Calculated properties

1. adsorbate-free W(110) against non-crystalline Si₃N₄ with 4.3 NH₂ and 4.3 NH per square nanometre, initial uptake of tetrakis(dimethylamido)hafnium after the inhibitor CF3COOH (100 Pa; a layer with a one-molecule gap in each cell wherever it stays), precursor supplied at 10 Pa: transition-state theory on optB88-vdW//r²SCAN+rVV10 (no better than guessing on published processes) (remark: r2SCAN+rVV10 missed its lab check on sticking probabilities; first steps on ideal surfaces, not a film's selectivity; one patch of a glass that a learned potential made; the slab has a lower form; this approach missed its lab check on selectivity; uptake on Si3N4 is rough; uptake on W(110) is rough) orders of magnitude by which uptake on W(110) is faster than on Si₃N₄ at 150 °C 6.9, orders of magnitude by which uptake on W(110) is faster than on Si₃N₄ at 250 °C 7.5, orders of magnitude by which uptake on W(110) is faster than on Si₃N₄ at 350 °C 7.8